DFT results

Mg6LaZr in P4/mmm; HSE06; electronic DOS in a window of about ±0.2 eV centered on the Fermi energy 0.484 states/eV per atom
La3YO in Pm-3m, under an applied pressure of 0.5 GPa; LDA; electronic DOS in a window of about ±0.2 eV centered on the Fermi energy 0.759 states/eV per atom
CaLaS2 in P4/mmm; LDA; electronic DOS in a window of about ±0.2 eV centered on the Fermi energy 0.326 states/eV per atom; avg. Fermi velocity v_F 7.038 10⁵ m/s
YAu2Ge2 in I4/mmm, under an applied pressure of 6 GPa; LDA; electronic DOS in a window of about ±0.2 eV centered on the Fermi energy 0.230 states/eV per atom
A15 Nb3Sb, under an applied pressure of 4 GPa; r2SCAN (remark: doubtful); electronic DOS in a window of about ±0.2 eV centered on the Fermi energy 0.495 states/eV per atom
HfWGeSi3 in P4mm; r2SCAN; electronic DOS in a window of about ±0.2 eV centered on the Fermi energy 0.247 states/eV per atom; Drude plasma energy ħω_p averaged over directions 4.921 eV; bare in-plane plasma frequency ω_p,ab 5.514 eV; Drude ħω_p (c-axis component) 3.441 eV; directionally averaged resistivity–mean free path product 16.15 10⁻¹⁶ Ω m²; basal-plane ρλ 12.96 10⁻¹⁶ Ω m²
Ca2Au3Ga in Pmm2, on the lattice of Ba2Au3Ga; HSE06 (remark: doubtful); electronic DOS in a window of about ±0.2 eV centered on the Fermi energy 0.448 states/eV per atom
Fe5Al4Si in P4/mmm, (110) biaxial strain, ε = +1.5%; TM; electronic DOS in a window of about ±0.2 eV centered on the Fermi energy 1.000 states/eV per atom; spin polarization ratio near the Fermi energy -69.80 %; maximum local spin moment 0.810 μ_B
ordered Al0.75In0.25Se in Pm-3m; TM (remark: doubtful); electronic DOS in a window of about ±0.2 eV centered on the Fermi energy 0.472 states/eV per atom
TiTa2NbC4 in P4/mmm; r2SCAN (remark: doubtful); electronic DOS in a window of about ±0.2 eV centered on the Fermi energy 0.331 states/eV per atom
B2 NiMn, ε_[001] = +3%, uniaxial; BLYP; electronic DOS in a window of about ±0.2 eV centered on the Fermi energy 0.738 states/eV per atom; avg. Fermi velocity v_F 3.394 10⁵ m/s; spin polarization ratio near the Fermi energy -62.74 %; maximum local spin moment 3.542 μ_B; energy difference ΔE with respect to the unstrained lattice -0.130 meV/atom; uniaxial stress (+ tensile, − compressive) 0.185 GPa
TaPdTe3S in Cm, in the unit cell of PtPdTe3S; BEEF-vdW; electronic DOS in a window of about ±0.2 eV centered on the Fermi energy 0.680 states/eV per atom